First-principles data

Within r²SCAN, Pb6GeSn5 (space group P3m1) is found to have a N(E) within ~0.4 eV of EF of 0.223 states/eV per atom. Within EAM (force field), CoAl2 (space group Fm-3m) is found to have a minimum optical phonon frequency ω_min at the Γ point (imaginary modes negative) of 237.8 cm⁻¹. Ru3Cu2Ag (space group P3m1) (on the lattice of Ru3Ir2Ag) was studied in WC, where its magnetic moment per atom equals 0.1 μ_B/atom. Within optB88-vdW, Ga2AlAs3 (space group F222) is found to have a N(E) within ~0.4 eV of EF of 0.342 states/eV per atom. SrIrGe2 (space group R-3m) was studied in vdW-DF3-opt1, where its ΔHf equals -0.6 eV atom⁻¹. Sn2Pb2S2TeSe (space group Pm) was studied in LDA, where its bulk modulus K equals 36 GPa. Within HSE, PdNi2AuSn2 (space group Cmmm) is found to have a cell volume per atom of 18 Å^3/atom. Within PET-OMAD-S (machine-learned potential), La4CuZn (space group P4/mmm) (remark: doubtful: it relaxed to a cell whose proportions differ from the given one's by over 8%) is found to have a C44 of 13.92 GPa, a νH of 0.348, a longitudinal acoustic velocity (polycrystalline average) of 2.645 km s⁻¹, a transverse sound velocity vt of the polycrystalline aggregate of 1.278 km s⁻¹ and a θD from the mean sound velocity of 142.9 K.